1. Sc3MoRu2 [P4/mmm]: PBEsol density of states within about 0.2 eV of the Fermi level 0.959 states/eV per atom, shear modulus (Hill average) 44.54 GPa, Young's modulus (Hill average) 120.8 GPa, elastic constant C11 219.7 GPa, elastic constant C12 122.8 GPa, elastic constant C13 104.8 GPa
2. Ta3Fe [P4/mmm]: PBEsol+SOC density of states within about 0.2 eV of the Fermi level 0.694 states/eV per atom, largest spin moment on one atom 0.903 μB, largest orbital moment on one atom, in size 0.049 μB
3. Cu$_{2}$HgSnSe$_{3}$Te [Cm], -1.5% (010) biaxial strain: PET-OMAD-S (machine-learned potential) lowest optical phonon at the zone centre (negative if imaginary) 29.80 cm⁻¹
4. rocksalt PbTe, uniaxially strained by +2.4% along [111]: r2SCAN lowest optical phonon at the zone centre (negative if imaginary) -27.20 cm⁻¹